The reaction HfCl4 → HfCl3* + Cl* (opening one of the surface's Si-O bonds) on amorphous SiO₂ with Si-bound CH₃ groups at an areal density of 4.1 nm⁻² (slab cell with a surface area of 1.45 nm²) was studied in r2SCAN+rVV10 (remark: an unconfirmed saddle; one patch of a glass that a learned potential made; the slab may have a lower form), where its atoms-in-molecules (AIM) charge of the reacting Si atom at the transition state equals 3.14 e, its atoms-in-molecules (AIM) charge of the reacting O atom at the transition state equals -1.54 e, its atoms-in-molecules (AIM) charge of the reacting Hf atom at the transition state equals 2.48 e and its atoms-in-molecules (AIM) charge of the reacting Cl atom at the transition state equals -0.70 e.